rhombohedral La<sub>4</sub>AsTe<sub>3</sub> (space group R-3m), point defect V<sub>Te</sub> (q = 0) (site 2 of 2), cell size N<sub>atoms</sub> = 32 | HSE | mean density of states in a window of roughly ±0.4 eV centred on E<sub>F</sub> 0.461 states/eV per atom
trigonal Sn<sub>4</sub>TiSe<sub>10</sub> (space group P-3m1), point defect Sb<sub>Se</sub> (site 3 of 5), 10% Sb-doped | optPBE-vdW | computed gap between the highest occupied and lowest unoccupied levels 0.000 eV
tetragonal Pt<sub>5</sub>V<sub>4</sub>Nb(110) surface (space group P4/mmm), 7.6 Å slab | r²SCAN+SOC | mean density of states in a window of roughly ±0.2 eV centred on E<sub>F</sub> 1.122 states/eV per atom
rhombohedral CrAuTe<sub>2</sub>(10-10) surface (space group R-3m), 4.6 Å slab | HSE (remark: doubtful: it includes the strain energy of another functional's geometry) | surface formation energy 0.50 J/m^2
MgYPt4Al2 (space group R-3m), (11-20) surface, 8.6 Å film | r²SCAN+D3(BJ)-ATM | mean density of states in a window of roughly ±0.2 eV centred on E<sub>F</sub> 0.397 states/eV per atom
monoclinic ordered In<sub>0.8</sub>Al<sub>0.1</sub>Ga<sub>0.1</sub>P<sub>0.6</sub>Sb<sub>0.4</sub> (space group C2) | PET-MAD-S 1.6 (machine-learned potential) | average volume per atom 28.0 Å3/atom
tetragonal InNbTa(100) surface (space group I4mm), 5.2 Å slab | r²SCAN+rVV10+SOC (remark: doubtful: it includes the strain energy of another functional's geometry) | surface formation energy 2.49 J/m^2
tetragonal InMgCa<sub>2</sub>O (space group P4/mmm) | LDA | computed electronic band gap 0.00 eV
BaInVF6 (space group P3m1), neutral Cu interstitial, 27-atom cell, from the pure elements | WC (remark: doubtful: it includes the strain energy of another functional's geometry) | defect formation enthalpy ΔH<sub>f</sub> 2.64 eV
monoclinic Sn<sub>4</sub>MoS<sub>10</sub> (space group C2/m), 2D form, 1-layer slab | rVV10 (remark: doubtful: the cells may differ in a second way, such as a distortion that only some of them made, so their differences needn't come from the stated change) | E<sub>vac</sub> − E<sub>F</sub> 6.22 eV
rock-salt cupric oxide | vdW-DF-C09 | bulk modulus B<sub>0</sub> 203 GPa
orthorhombic Zn<sub>2</sub>AuPdSr<sub>2</sub> (space group Pmc2<sub>1</sub>) | SOGGA | E<sub>form</sub> -0.48 eV atom⁻¹